Calculated properties

Li2HgSiO4 (I-42m) by r2SCAN, without spin-orbit coupling, averaged at 300 K → avg. mh* 1.57 mₑ
Sr2PbTiO6 (P21/c) by r2SCAN, averaged at 300 K, over all directions → avg. mh* 1.76 mₑ
Cd2AuAlS4 (I-42m) by r2SCAN, averaged at 300 K, over all directions → avg. mh* 2.27 mₑ
MgZn4InAlO8 (Pm) by r2SCAN, averaged at 300 K, over all directions → avg. mh* 1.98 mₑ